crystal  space group  system  theory  remark  result
orthorhombic RbCsAu₄AsP  F222, #22  -  r²SCAN  -  median energy of the optical transitions 2.756 eV; energy of mixing from RbCsAu4P2 and RbCsAu4As2 in the I-4m2 structure 0.372 meV/atom
tetragonal Rb₂ZrCl₄Br₂  I4/m, #87  (101) facet, t_film = 6.0 Å  HSE06  -  ionization potential 7.7 eV
Mg₂AuAg  -  thin film exposing the (110) face, ca. 9 Å thick, outermost silver exchanged for palladium  PBEsol+SOC  doubtful: the k-mesh, or the interpolation on it, may be too coarse  work function 4.1 eV
monoclinic indium orthotantalate  -  Y(Ta) defect, substitution level 1/4  r²SCAN  doubtful: two programs disagree under PBEsol  substitution energy 4.5 eV
orthorhombic SnC₃Si₁₂  Fmm2, #42  -  r²SCAN  -  density 3.092 g/cm³; mean distance to the nearest neighbour 2.138 Å; lattice constant a 7.195 Å; lattice constant b 7.243 Å; lattice constant c 20.27 Å; mean distance from C to its 4 nearest neighbours 2.028 Å
orthorhombic Ba₅Pt₂In  Fmmm, #69  Cd(In) defect, substitution level 1/4  rMS-RPBEl  -  density of states within about 0.4 eV of the Fermi level 0.776 states/eV per atom
cubic Ni₇Sn  Fm3̄m, #225  Nᵢ[0] defect, 32-atom simulation cell, Sn-rich chemical potentials  LDA  doubtful: it includes the strain energy of another functional's geometry  formation energy -1.1 eV
hexagonal CaAu₂In  P6₃/mmc, #194  -  HSE06  -  density of states within about 0.4 eV of the Fermi level 0.317 states/eV per atom
SnSb2Te4  R-3m  Ti substituting for Sn, 1 in 4  HSE06  -  calculated gap between filled and empty levels 0.110 eV; net spin moment of the cell 2 μB; largest spin moment on one atom 1.498 μB
tetragonal Sn₈GeSi₇  P4̄, #81  Ga(Sn) defect (site 2 of 4), substitution level 1/16  r2SCAN+rVV10  -  substitution energy 0.0 eV
tetragonal AuCu₂AlS₄  I4̄2m, #121  V(Al)[0] defect, 32 atoms per supercell  HSE06  -  density of states within about 0.4 eV of the Fermi level 0.513 states/eV per atom
ZrS₂Br₂  -  S(Br)[0] defect in a sheet, 30 atoms per supercell  PBEsol  doubtful  ionization potential 6.0 eV
SnGe2N4  I-42d  neutral N vacancy, 28-atom cell  MS1  -  net spin moment of the cell 1 μB; largest spin moment on one atom 0.192 μB
tetragonal Ni₅AsTe₂  I4/mmm, #139  2D form, 2 layers thick  rMS-RPBEl  -  work function 4.0 eV
Zr2WSi2  P4/mbm  (100) surface, 13.3 Å film  MS-PBEl  doubtful: it includes the strain energy of another functional's geometry  surface energy 2.6 J/m²
tetragonal BaPtGa  P4/nmm, #129  (100) facet, t_film = 9.3 Å  rev-vdW-DF2  -  density of states within about 0.2 eV of the Fermi level 0.720 states/eV per atom
In3Al3NP5  P3m1  Fe substituting for Al (site 1 of 3), 1 in 9  r²SCAN  -  lattice constant a 3.913 Å; lattice constant c 19.22 Å; mean distance from the doped site to its 4 nearest neighbours 2.357 Å; change in volume per atom -0.168 %
trigonal Sc₂Ni₆Si  P3̄m1, #164  (0001) facet, t_film = 5.3 Å  HSE06  -  density of states within about 0.2 eV of the Fermi level 0.465 states/eV per atom
Mn3WO6  R-3  neutral Mn-on-W antisite (site 1 of 2), 40-atom cell, from the pure elements  HSE06  not the ground state; doubtful: it includes the strain energy of another functional's geometry  formation energy 3.2 eV
monoclinic BaAl₄O₇  C2/c, #15  V(O)[0] defect (site 3 of 4), 48 atoms per supercell  DSH  -  calculated widest gap near the Fermi level 5.992 eV; calculated gap between filled and empty levels 5.992 eV
orthorhombic ThCrS₃  Pnma, #62  (001) facet, t_film = 11.7 Å  HISS  not the ground state  largest spin moment on one atom 3.447 μB
tetragonal BaPtAuAs₂  P4/nmm, #129  -  r²SCAN  -  lattice constant a 4.619 Å; lattice constant c 10.29 Å
tetragonal Cu₂ZnAlTe₄  I4̄2m, #121  V(Cu)[0] defect, 32 atoms per supercell  r²SCAN  -  mean outward shift of the defect site's first shell of neighbours -0.080 Å; largest shift of a host atom 0.081 Å
hexagonal LaAg₃In₂  P6₃/mmc, #194  (101̄0) facet, t_film = 8.3 Å  vdW-DF3-opt1  -  work function 4.3 eV